Computed values

[DFT (PBEsol)] Pd4AuLu [#216]: VRH shear modulus G = 65.88 GPa, E_VRH = 174.4 GPa, second-order elastic constant C11 = 237.8 GPa, second-order elastic constant C12 = 128.0 GPa, second-order elastic constant C44 = 74.43 GPa, Poisson's ratio from the Hill-averaged bulk and shear moduli = 0.323
[PET-OMat-S (machine-learned potential)] Ni3Cu3Fe [#160]: VRH shear modulus G = 67.38 GPa, E_VRH = 177.8 GPa, second-order elastic constant C11 = 277.3 GPa, second-order elastic constant C12 = 121.1 GPa, second-order elastic constant C13 = 94.27 GPa, second-order elastic constant C33 = 304.4 GPa
[MACE-MPA-0+D3(BJ) (machine-learned potential)] Au3InO6 [#2]: VRH shear modulus G = 27.70 GPa, E_VRH = 75.07 GPa, Poisson's ratio from the Hill-averaged bulk and shear moduli = 0.355, longitudinal wave velocity of the polycrystalline aggregate = 3.596 km s⁻¹, transverse acoustic velocity vT in polycrystalline form = 1.704 km s⁻¹, Debye temperature from elastic constants = 237.1 K
[r2SCAN meta-GGA] K2TeO2F4 [#87]: VRH shear modulus G = 8.31 GPa, E_VRH = 21.81 GPa, second-order elastic constant C11 = 30.30 GPa, second-order elastic constant C12 = 12.28 GPa, second-order elastic constant C13 = 13.25 GPa
[DFT (PBEsol)] LiScSn2O6 [R3]: VRH shear modulus G = 73.79 GPa, E_VRH = 188.6 GPa, second-order elastic constant C11 = 247.4 GPa, second-order elastic constant C12 = 103.3 GPa, second-order elastic constant C13 = 89.07 GPa
[MACE-MPA-0 (machine-learned potential)] Pt3Nb [#139]: VRH shear modulus G = 114.7 GPa, E_VRH = 302.0 GPa, second-order elastic constant C11 = 383.3 GPa, second-order elastic constant C12 = 228.9 GPa, second-order elastic constant C13 = 213.6 GPa, second-order elastic constant C33 = 389.4 GPa
[PET-OMAD-S (machine-learned potential)] ZnHgCd4S6 [#156], keeping the Cd4HgZnSe6 lattice: VRH shear modulus G = 19.11 GPa, E_VRH = 47.95 GPa, second-order elastic constant C11 = 57.61 GPa, second-order elastic constant C12 = 22.24 GPa, second-order elastic constant C13 = 16.21 GPa, second-order elastic constant C33 = 68.69 GPa
[PET-OMat-S (machine-learned potential)] Zn4HgCd3Te8 [#160]: VRH shear modulus G = 16.09 GPa, E_VRH = 42.15 GPa, second-order elastic constant C11 = 60.69 GPa, second-order elastic constant C12 = 25.57 GPa, second-order elastic constant C13 = 22.52 GPa, second-order elastic constant C33 = 70.65 GPa
[SevenNet-l3i5 (machine-learned potential)] NiPtCoMn3 [#99]: VRH shear modulus G = 53.85 GPa, E_VRH = 142.6 GPa, second-order elastic constant C11 = 187.0 GPa, second-order elastic constant C12 = 140.3 GPa, second-order elastic constant C13 = 108.7 GPa, second-order elastic constant C33 = 150.7 GPa
[r2SCAN meta-GGA] PbZrN2 [R-3m], on the lattice of CaZrN2: VRH shear modulus G = 124.7 GPa, E_VRH = 321.4 GPa, second-order elastic constant C11 = 409.0 GPa, second-order elastic constant C12 = 140.1 GPa, second-order elastic constant C13 = 191.4 GPa
[r2SCAN meta-GGA] ZnSiSbAs [#24]: VRH shear modulus G = 40.79 GPa, E_VRH = 101.3 GPa, Poisson's ratio from the Hill-averaged bulk and shear moduli = 0.242, longitudinal wave velocity of the polycrystalline aggregate = 4.918 km s⁻¹, transverse acoustic velocity vT in polycrystalline form = 2.868 km s⁻¹
[MACE-MPA-0 (machine-learned potential)] RhCo3Ni2Ga6 [I4/mmm]: VRH shear modulus G = 49.23 GPa, E_VRH = 134.4 GPa, second-order elastic constant C11 = 254.7 GPa, second-order elastic constant C12 = 97.22 GPa, second-order elastic constant C13 = 148.0 GPa, second-order elastic constant C33 = 194.8 GPa
[CHGNet 0.3.0 (machine-learned potential)] TaLaSbO6 [#149], keeping the LaRuSbO6 lattice: VRH shear modulus G = 25.52 GPa, E_VRH = 71.72 GPa, second-order elastic constant C11 = 191.3 GPa, second-order elastic constant C12 = 135.0 GPa, second-order elastic constant C13 = 107.9 GPa, second-order elastic constant C33 = 121.4 GPa
[SevenNet-0 (machine-learned potential)] TiScNa2S4 [#10]: VRH shear modulus G = 27.64 GPa, E_VRH = 70.30 GPa, Poisson's ratio from the Hill-averaged bulk and shear moduli = 0.272, longitudinal wave velocity of the polycrystalline aggregate = 5.562 km s⁻¹, transverse acoustic velocity vT in polycrystalline form = 3.114 km s⁻¹, Debye temperature from elastic constants = 383.8 K
[EAM (force field)] Ta3FePd [Cmme]: VRH shear modulus G = 47.72 GPa, E_VRH = 130.9 GPa, Poisson's ratio from the Hill-averaged bulk and shear moduli = 0.371, longitudinal wave velocity of the polycrystalline aggregate = 4.024 km s⁻¹, transverse acoustic velocity vT in polycrystalline form = 1.819 km s⁻¹, Debye temperature from elastic constants = 241.2 K
[MACE-MPA-0 (machine-learned potential)] Ga3NiCo2 [#123] (remark: doubtful: it relaxed to a cell whose proportions differ from the given one's by over 8%): VRH shear modulus G = 61.07 GPa, E_VRH = 163.4 GPa, second-order elastic constant C11 = 213.0 GPa, second-order elastic constant C12 = 146.9 GPa, second-order elastic constant C13 = 145.7 GPa, second-order elastic constant C33 = 207.2 GPa